DFT results

optB88-vdW gives Y7LuAsP3Te4 (#12) (well-separated dopants) a mean density of states in a window of roughly ±0.4 eV centred on E_F of 0.368 states/eV per atom.

r2SCAN gives TaVMo6 (#123) a mean density of states in a window of roughly ±0.4 eV centred on E_F of 0.495 states/eV per atom.

PBEsol predicts that Sn substituting for Bi in Nb3Bi (Pm-3n) (1 in 8) has a mean density of states in a window of roughly ±0.4 eV centred on E_F of 0.821 states/eV per atom.

HSE06 gives a neutral Pt vacancy (site 1 of 5) in Pt5Pd7 (Cm) (36-atom cell) a mean density of states in a window of roughly ±0.4 eV centred on E_F of 1.155 states/eV per atom.

HSE06 gives V11Co (#71) a mean density of states in a window of roughly ±0.4 eV centred on E_F of 0.944 states/eV per atom.

PBEsol predicts that a neutral Ni-on-Y antisite defect in Y2Ni3ZnGa4 (#115) (30-atom supercell) has a mean density of states in a window of roughly ±0.4 eV centred on E_F of 0.622 states/eV per atom.

r2SCAN predicts that Nb2PtSi2 (#127) has a mean density of states in a window of roughly ±0.4 eV centred on E_F of 0.526 states/eV per atom.

HSE06 predicts that W substituting for Ti in TiCoCuAl (F-43m) (1 in 8) has a mean density of states in a window of roughly ±0.4 eV centred on E_F of 0.547 states/eV per atom.

rVV10 gives a Cd substitutional on Bi in USbBi (#129) (substituted fraction x = 1/8) (remark: doubtful: the cells may be in different spin or electronic states, so their differences needn't come from the stated change) a mean density of states in a window of roughly ±0.4 eV centred on E_F of 1.644 states/eV per atom, a total magnetic moment per cell of 0.038 Bohr magnetons and a largest local magnetic moment (spin contribution) of 2.029 Bohr magnetons.

rev-vdW-DF2 gives a neutral Ag-on-Ga antisite defect in SrAg2GaSn (#44) (25-atom supercell) a mean density of states in a window of roughly ±0.4 eV centred on E_F of 0.420 states/eV per atom.

r2SCAN-L predicts that Cs2TlMnCl6 (#225) has a mean density of states in a window of roughly ±0.4 eV centred on E_F of 0.178 states/eV per atom, a spin polarization around the Fermi energy of 99.28 % and a largest local magnetic moment (spin contribution) of 3.947 Bohr magnetons.

r2SCAN gives Zr2Ni2Au (#127) a mean density of states in a window of roughly ±0.4 eV centred on E_F of 0.650 states/eV per atom.

r2SCAN+D3(BJ) gives HfTi2Te2Se4 (#15) a mean density of states in a window of roughly ±0.4 eV centred on E_F of 0.329 states/eV per atom and an excess enthalpy over a mechanical mixture of P-31c HfTi2Se6 and P-31c HfTi2Te6 of 9.905 meV per atom.

OFR2 gives neutral O in an interstitial position in Sc4TeSe3 (#47) (32-atom supercell) (remark: doubtful: the average over energy may be far from the value at the Fermi level itself, and can even change the other way) a mean density of states in a window of roughly ±0.4 eV centred on E_F of 0.606 states/eV per atom.

MS0 gives Co2Ni3Cu (#123) a mean density of states in a window of roughly ±0.4 eV centred on E_F of 0.814 states/eV per atom, a spin polarization around the Fermi energy of -62.73 % and a largest local magnetic moment (spin contribution) of 1.982 Bohr magnetons.

HSEsol gives a neutral missing Ag atom (next to 4 Ag, 8 Ba and 2 Pd) in Ba6PdAg5 (#12) (36-atom supercell) a mean density of states in a window of roughly ±0.4 eV centred on E_F of 0.701 states/eV per atom.

OFR2 predicts that a neutral missing Ru atom in ScRu2P2 (#139) (25-atom supercell) has a mean density of states in a window of roughly ±0.4 eV centred on E_F of 0.424 states/eV per atom.

PBEsol gives Gd substituting for Y in perovskite YTiO3 (Pnma) (1 in 8) a mean density of states in a window of roughly ±0.4 eV centred on E_F of 0.485 states/eV per atom, a spin polarization around the Fermi energy of 32.64 %, a total magnetic moment per cell of 14.13 Bohr magnetons and a largest local magnetic moment (spin contribution) of 6.780 Bohr magnetons.

HSE03 predicts that a neutral Sn-on-Au antisite (site 3 of 4) in Au9Ag2Sn (P4/mmm) (24-atom cell) has a mean density of states in a window of roughly ±0.4 eV centred on E_F of 0.263 states/eV per atom.

HISS gives a Bi substitutional on Zr (13-fold site) in Zr6ZnN (#2) (substituted fraction x = 1/18) a mean density of states in a window of roughly ±0.4 eV centred on E_F of 0.496 states/eV per atom.

LDA gives a Mg substitutional on Zn (site 2 of 2) in Hf2Zn3Ga (#69) (substituted fraction x = 1/18) a mean density of states in a window of roughly ±0.4 eV centred on E_F of 0.464 states/eV per atom.

GAM predicts that a Sn substitutional on Ge in Sc4GeN3 (#194) (25% Sn substitution) has a mean density of states in a window of roughly ±0.4 eV centred on E_F of 0.205 states/eV per atom.

HSE06 gives a Ge substitutional on C in B1 ZrC (substituted fraction x = 1/16) a mean density of states in a window of roughly ±0.4 eV centred on E_F of 0.119 states/eV per atom.

r2SCAN gives a neutral native Se interstitial in ScZrPSe (#160) (52-atom supercell) a mean density of states in a window of roughly ±0.4 eV centred on E_F of 0.350 states/eV per atom.